Simulation summary

## cubic xenon(111) on a tetragonal BaAu2O4(110) substrate
r²SCAN+rVV10 results
work of interfacial separation: 0.106 J m⁻²
shortest nearest-neighbor distance across the interface: 2.81 angstrom
interfacial dipole: -0.873 eV

## tetragonal Ta2Ni(110) on a trigonal calcium metaantimonate (11-20) substrate
r²SCAN+rVV10 results
remark: this method failed a lab check: work of separation
work of interfacial separation: 5.25 J m⁻²

## P-6m2 WC(10-11) on Pm-3m Cu3Au(100)
r²SCAN+rVV10 results
work of interfacial separation: 3.64 J m⁻²
shortest nearest-neighbor distance across the interface: 2.08 angstrom
ΔΦ (WC relative to Cu3Au): -0.402 eV

## cubic calcium fluoride (110) on an orthorhombic yttrium scandate (100) substrate
r²SCAN+rVV10 results
work of interfacial separation: 1.25 J m⁻²
shortest nearest-neighbor distance across the interface: 2.24 angstrom
interfacial dipole: -1.47 eV

## hexagonal cadmium sulfide (10-10) on a tetragonal lutetium phosphate (100) substrate
r²SCAN+rVV10 results
work of interfacial separation: 0.342 J m⁻²
shortest nearest-neighbor distance across the interface: 2.39 angstrom
interfacial dipole: 0.688 eV

## cubic CuAu3(110) on a cubic zinc selenide (110) substrate
r²SCAN+rVV10 results
remark: this method failed a lab check: work of separation
work of interfacial separation: 1.18 J m⁻²

## hexagonal aluminum diboride (10-11) on a hexagonal molybdenum mononitride (10-11) substrate
r²SCAN+rVV10 results
work of interfacial separation: 2.77 J m⁻²
shortest nearest-neighbor distance across the interface: 1.53 angstrom
ΔΦ (AlB2 relative to MoN): 0.555 eV

## R-3m Ba3V2O8(01-15) on C2/m Al2O3(100)
r²SCAN+rVV10 results
work of interfacial separation: 0.995 J m⁻²
shortest nearest-neighbor distance across the interface: 1.93 angstrom
interfacial dipole: -1.25 eV

## Fm-3m Al(110) on Pm-3m KZnF3(110), fit 2
r²SCAN+rVV10 results
remark: this method failed a lab check: work of separation
work of interfacial separation: 1.26 J m⁻²

## cubic rubidium fluoride (100) on a cubic lead titanate (100) substrate, coincidence cell 2
r²SCAN+rVV10 results
work of interfacial separation: 0.603 J m⁻²
shortest nearest-neighbor distance across the interface: 1.94 angstrom
interfacial dipole: -2.21 eV

## cubic magnesium sulfide (100) on a cubic indium oxide (100) substrate
r²SCAN+rVV10 results
work of interfacial separation: 0.928 J m⁻²
shortest nearest-neighbor distance across the interface: 1.89 angstrom
interfacial dipole: -1.49 eV

## hexagonal sodium phosphide (10-10) on a tetragonal lithium cyanamide (101) substrate
r²SCAN+rVV10 results
work of interfacial separation: 0.318 J m⁻²
shortest nearest-neighbor distance across the interface: 2.51 angstrom
interfacial dipole: 0.0152 eV